* Co_3 cluster on the bare buckled-dimer Ge(100) surface in its p(2×2) cell, most stable isomer identified, with any surface reaction: rev-vdW-DF2 (remark: the same calculation in r2SCAN+rVV10 missed its lab check; an atom lies within the surface; it reacts with the surface, and a lower structure may well be missing) formation energy per atom relative to the bulk metal 0.25 eV